Task: estimate the HSE06+D3 result for InSBr (space group C2/m, #12).
Answer: density 4.233 g/cm^3, mean nearest-neighbor separation 2.496 Å, lattice parameter a 14.13 Å, cell parameter along the b axis 4.043 Å, unit-cell parameter c 7.287 Å and lattice parameter β (conventional cell) 121.2 °

Task: estimate the DFT (PBEsol) result for Y₂InTaO₇ (yttrium indium tantalum oxide) (space group Ama2, #40).
Answer: bulk elastic modulus 147 GPa

Q: What does r²SCAN+SOC give for the Ti-Au-Zn compound TiAu₄Zn₃ (space group P4/mmm, #123)?
A: The average volume per atom is 15.9 Å3/atom.

Task: estimate the r2SCAN meta-GGA result for CsRb₂InBr₄ (cesium rubidium indium bromide) (space group P2/m, #10) (uniaxially strained by +3.6% along [010], zero transverse strain).
Answer: mean nearest-neighbor separation 3.440 Å, shortest Rb–neighbor distance in the first coordination shell 3.402 Å and longest Rb bond length in the first coordination shell 3.585 Å

Q: What does PET-OMat-S (machine-learned potential) give for the Ta-Pt compound TaPt (space group P4/mmm, #123) (remark: without LO-TO splitting)?
A: The top zone-centre optical mode is 160 cm-1.

Q: What does B1WC give for Al₂PBi (space group I-42d, #122)?
A: The calculated energy band gap is 1.58 eV.

Q: What does HISS give for the La-Pb compound LaPb₃ (space group R-3m, #166) (remark: doubtful)?
A: The electronic DOS in a window of about ±0.4 eV centered on the Fermi energy is 0.547 states/eV per atom.

Task: estimate the r2SCAN meta-GGA result for the Pd-Ag-Ni-Sn compound PdAgNiSn₂ (space group P3m1, #156).
Answer: average volume per atom 18.3 Å3/atom

Q: What does DFT (PBEsol) give for the Sc-Pt-Mg compound Sc₃Pt₂Mg (space group P4/mmm, #123)?
A: The lowest optical-branch frequency at the BZ center (negative for an imaginary mode) is 66.07 cm-1.

Task: estimate the r2SCAN meta-GGA result for LaRu2Si2N (space group I4/mmm).
Answer: electronic DOS in a window of about ±0.4 eV centered on the Fermi energy 0.322 states/eV per atom

Task: estimate the HSE12s+SOC result for BaZn2Ni (space group R-3m).
Answer: calculated energy band gap 0.00 eV

Q: What does r²SCAN+rVV10 give for Ge2PtSe3S3 (space group Cm)?
A: The density is 5.826 g/cm^3, the mean nearest-neighbor separation is 2.431 Å, the lattice parameter a is 13.24 Å, the cell parameter along the b axis is 3.549 Å, the unit-cell parameter c is 8.566 Å and the lattice parameter β (conventional cell) is 107.6 °.

Q: What does DFT (PBEsol) give for Sc₂SiGeO₇ (space group Cm, #8) (-2.25% biaxial strain parallel to (001), zero out-of-plane strain)?
A: The ΔE vs. the undeformed cell is 12.16 meV per atom and the avg. in-plane stress (+ = tension) is -7.531 GPa.

Q: What does HSE06 hybrid DFT give for Cd3GeI8 (space group R-3m) (+1% biaxial strain in the (0001) plane, other dimensions held)?
A: The calculated energy band gap is 2.53 eV.

Q: What does SevenNet-l3i5+D3(BJ) (machine-learned potential) give for KRbCaZn₂Se₄ (space group Cm, #8)?
A: The lowest optical-branch frequency at the BZ center (negative for an imaginary mode) is 57.09 cm-1.

Task: estimate the DFT (PBEsol) result for 8H-ZnS (space group P6₃mc, #186) ((10-10)-plane biaxial strain: -3.6%).
Answer: lowest optical-branch frequency at the BZ center (negative for an imaginary mode) 30.41 cm-1

Q: What does DFT (PBEsol) give for AgAl7 (space group P-1)?
A: The bulk resistivity at room temperature is 6.6 uOhm cm.

Q: What does r2SCAN meta-GGA give for NbMoGe₄ (niobium molybdenum germanide) (space group C2/m, #12)?
A: The electronic DOS in a window of about ±0.2 eV centered on the Fermi energy is 0.295 states/eV per atom.

Q: What does HSE06 hybrid DFT give for NaIrTe2 (space group P63/mmc) (remark: doubtful: it includes the strain energy of another functional's geometry)?
A: The formation energy is -0.62 eV atom⁻¹.

Q: What does PET-OMat-S (machine-learned potential) give for NaInS₂ (sodium indium sulfide) (space group R3m, #160)?
A: The formation energy is -0.85 eV atom⁻¹.

Task: estimate the r2SCAN meta-GGA result for LaPtP (space group P63/mmc) (on the lattice of LaPtAs).
Answer: ρλ product along [001] 127.5 10⁻¹⁶ Ω m²

Task: estimate the PET-OMat-S (machine-learned potential) result for the In-Bi-Pt compound In₆Bi₃Pt (space group Cm, #8) (remark: doubtful: it relaxed to a cell whose proportions differ from the given one's by over 8%).
Answer: average volume per atom 30.7 Å3/atom

Task: estimate the HSE06 hybrid DFT result for BaCaZnAu2 (space group I-4m2).
Answer: electronic DOS in a window of about ±0.2 eV centered on the Fermi energy 0.509 states/eV per atom

Q: What does r2SCAN meta-GGA give for ordered Ba₀.₂₅Sr₀.₇₅HfO₃ (space group P4/mmm, #123)?
A: The CBM effective mass is 0.49 m_e.